Simulation summary

According to SevenNet-0 (machine-learned potential), HfTiSiGeO8 (Imm2) has a bulk modulus of 221 GPa.

According to DFT-LDA, MgZn2Se3 (P3m1) has a bulk modulus of 67 GPa.